gaseous GaMe3(NH3), name: amminetrimethylgallium by PBE0-D3(BJ)//ωB97X-D3(BJ) (remark: not checked against measurements; the ion is at best metastable) => vertical detachment energy (VDE) of the anion as a loosely bound fragment complex 0.83 eV
gaseous PtOCl, name: chlorooxoplatinum by B2GP-PLYP-D3(BJ)//ωB97X-D3(BJ) (remark: not checked against measurements) => anion VDE 3.98 eV
gaseous SeBr(NH2), name: amidobromoselenium by ωB97M-V//ωB97X-D3(BJ) (remark: not checked against measurements; spin-contaminated) => vertical detachment energy (VDE) of the anion as a loosely bound fragment complex 3.95 eV
gaseous Zn(OH)(Me-amd), name: (N,N'-dimethylacetamidinato)(hydroxo)zinc by r²SCAN-D4//ωB97X-D3(BJ) (remark: not checked against measurements; the ion is at best metastable) => anion VDE 0.78 eV
gaseous BaI, name: barium monoiodide by CCSD(T)//ωB97X-D3(BJ) (remark: not checked against measurements; probably a little low, as the bonds to iodine come out too short) => anion VDE 1.11 eV
gaseous CoHCl2, name: dichlorohydridocobalt by ωB97M-V//ωB97X-D3(BJ) (remark: not checked against measurements; not a one-electron transition, so may not be a spectrum's first strong band) => anion VDE 4.42 eV
gaseous IrO2Cl, name: chlorodioxoiridium by ωB97M-V//ωB97X-D3(BJ) (remark: not checked against measurements; spin-contaminated) => anion VDE 3.13 eV
gaseous Re(NH2), name: amidorhenium by PBE0-D3(BJ)//ωB97X-D3(BJ) (remark: not checked against measurements; includes a large, rough spin-orbit shift; a structure keeps a stray imaginary mode) => anion VDE 0.74 eV
gaseous CH2ClCH2Cl, name: 1,2-dichloroethane by ωB97M-V//ωB97X-D3(BJ) (remark: not checked against measurements; spin-contaminated) => vertical detachment energy (VDE) of the anion as a loosely bound fragment complex 3.46 eV
gaseous CoCp2, name: bis(cyclopentadienyl)cobalt by r²SCAN-D4//ωB97X-D3(BJ) (remark: not checked against measurements) => anion VDE 1.03 eV
gaseous TeOCl, name: chlorooxotellurium by CCSD(T)//ωB97X-D3(BJ) (remark: not checked against measurements; a ground state's spin is unsure) => anion VDE 2.32 eV
gaseous PdCp(NH2), name: amido(cyclopentadienyl)palladium by ωB97M-V//ωB97X-D3(BJ) (remark: not checked against measurements; spin-contaminated; lacks the spin-orbit correction) => VDE (rearranged anion) 2.27 eV
gaseous BiI, name: bismuth monoiodide by r²SCAN-D4//ωB97X-D3(BJ) (remark: not checked against measurements; a ground state's spin is unsure; probably a little low, as the bonds to iodine come out too short) => anion VDE 1.64 eV
gaseous La(iPrCp), name: (isopropylcyclopentadienyl)lanthanum by B2GP-PLYP-D3(BJ)//ωB97X-D3(BJ) (remark: not checked against measurements; spin-contaminated) => anion VDE 0.54 eV
gaseous SrI, name: strontium monoiodide by r²SCAN-D4//ωB97X-D3(BJ) (remark: not checked against measurements; probably a little low, as the bonds to iodine come out too short) => anion VDE 1.06 eV
gaseous CoH2Cl, name: chlorodihydridocobalt by r²SCAN-D4//ωB97X-D3(BJ) (remark: not checked against measurements) => anion VDE 3.13 eV